HgK$_2$Br$_2$Cl$_2$ [C2/m, No. 12] / DFT (PBEsol) (remark: doubtful) / m$_h$* (harmonic average over directions) 1.305 m_e
NbTaGa$_2$O$_8$ [P2, No. 3] / r2SCAN meta-GGA (remark: doubtful) / m$_h$* (harmonic average over directions) 2.131 m_e
Mg$_4$TeS$_2$Se [Pmm2, No. 25] / r2SCAN meta-GGA (remark: doubtful) / m$_h$* (harmonic average over directions) 0.680 m_e
PbMg$_2$GeAs$_4$ [I$\bar{4}$, No. 82] / r2SCAN meta-GGA / m$_h$* (harmonic average over directions) 0.240 m_e
AuNa$_3$Te$_2$ [R$\bar{3}$c, No. 167] / r2SCAN+D4 / m$_h$* (harmonic average over directions) 0.807 m_e
VNbSc$_2$O$_7$ [Cm, No. 8] / HISS (remark: doubtful) / m$_h$* (harmonic average over directions) 3.011 m_e
Al$_3$P$_2$As [C2/m, No. 12] / DFT (PBEsol) / m$_h$* (harmonic average over directions) 0.286 m_e / polycrystalline shear modulus in the Voigt-Reuss-Hill approximation 39.34 GPa / VRH Young's modulus 100.2 GPa / isotropic Poisson ratio (VRH) 0.273 / empirical Vickers hardness estimate 5.941 GPa
Al$_3$InAs$_2$Sb$_2$ [R3m, No. 160] / AM05 / m$_h$* (harmonic average over directions) 0.140 m_e / polycrystalline shear modulus in the Voigt-Reuss-Hill approximation 30.50 GPa / VRH Young's modulus 77.39 GPa / second-order elastic constant C$_{11}$ 101.5 GPa / second-order elastic constant C$_{12}$ 35.00 GPa
Ba2P2O7 [C2/m] / r2SCAN meta-GGA (remark: doubtful) / m$_h$* (harmonic average over directions) 2.892 m_e
KSbTe$_2$ [R$\bar{3}$m, No. 166] / r2SCAN meta-GGA (remark: doubtful) / m$_h$* (harmonic average over directions) 1.008 m_e
Zn$_2$Pb$_4$S$_3$Se$_3$ [P3m1, No. 156] / r2SCAN meta-GGA / m$_h$* (harmonic average over directions) 0.465 m_e
Mg$_3$HgS$_2$Te$_2$ [R3m, No. 160] / r2SCAN meta-GGA / m$_h$* (harmonic average over directions) 0.272 m_e
SnBaSeO$_6$ [P312, No. 149] / r2SCAN meta-GGA (remark: doubtful) / m$_h$* (harmonic average over directions) 6.801 m_e
Cd4Al3GaAs4O4 [P1] / r2SCAN+D3(BJ)-ATM / m$_h$* (harmonic average over directions) 0.597 m_e
InAlB2N4 [Pm] / DFT (PBEsol) / m$_h$* (harmonic average over directions) 0.666 m_e / polycrystalline shear modulus in the Voigt-Reuss-Hill approximation 125.8 GPa / VRH Young's modulus 320.6 GPa / isotropic Poisson ratio (VRH) 0.274 / polycrystalline longitudinal elastic wave velocity v$_l$ 8.928 km/s
CdAt$_2$ [I$\bar{4}$2d, No. 122] / mTASK / m$_h$* (harmonic average over directions) 0.754 m_e
Pt$_3$ZrS$_8$ [P$\bar{3}$m1, No. 164] / rVV10 / m$_h$* (harmonic average over directions) 0.924 m_e / polycrystalline shear modulus in the Voigt-Reuss-Hill approximation 24.14 GPa / VRH Young's modulus 61.36 GPa / second-order elastic constant C$_{11}$ 135.1 GPa / second-order elastic constant C$_{12}$ 44.79 GPa
Zn$_3$CdO$_4$ [R$\bar{3}$m, No. 166] / r2SCAN meta-GGA (remark: doubtful) / m$_h$* (harmonic average over directions) 0.787 m_e
MgSiO3 [Pmma] / r2SCAN+D3(BJ) / m$_h$* (harmonic average over directions) 1.980 m_e / relative total energy (Cmcm phase taken as zero) -102.4 meV atom⁻¹
CdPb$_4$S$_4$Se [R3m, No. 160] / DFT (PBEsol) / m$_h$* (harmonic average over directions) 0.189 m_e
AlRbGeBr$_6$ [P312, No. 149] / r2SCAN meta-GGA (remark: doubtful: two programs disagree under PBEsol) / m$_h$* (harmonic average over directions) 3.606 m_e
PbHgS$_2$ [Cm, No. 8] / r2SCAN+rVV10 / m$_h$* (harmonic average over directions) 0.747 m_e
SrCs$_2$H$_4$ [I4/mmm, No. 139] / WC / m$_h$* (harmonic average over directions) 1.037 m_e / polycrystalline shear modulus in the Voigt-Reuss-Hill approximation 11.15 GPa / VRH Young's modulus 27.20 GPa / second-order elastic constant C$_{11}$ 38.06 GPa / second-order elastic constant C$_{12}$ 5.06 GPa
PtTeO$_4$ [I$\bar{4}$, No. 82] / mBJ (remark: doubtful) / m$_h$* (harmonic average over directions) 3.155 m_e